DFT results

HSE06 gives C on O's site with added F near the interface of amorphous SiO2 on amorphous InGaZnO4 (model 2) (6.6 Å into the amorphous InGaZnO4 from interface 1) (remark: one site in one model; includes a wider rearrangement of the stack; an unsure charge correction; not checked against measurements) a binding energy of F relative to interstitial F at 7.0 Å into the amorphous InGaZnO4, positive for bound, EF at the a-InGaZnO4 VBM of -2.32 eV, a binding energy (positive if bound) relative to interstitial F 7.0 Å into the amorphous InGaZnO4, Fermi level at mid-gap of amorphous InGaZnO4 of 0.76 eV and an Eb(F) referenced to F interstitial 7.0 Å inside a-InGaZnO4, bound > 0, EF = EC of a-InGaZnO4 of 0.76 eV.